PET-OMat-S (machine-learned potential) run on Ag7AuCuSn2 (Cm) (remark: doubtful: the cell and its end members may not have kept one structure) finished: mixing energy relative to Au8CuSn2 and Ag8CuSn2 in the C2/m structure = -7.943 meV per atom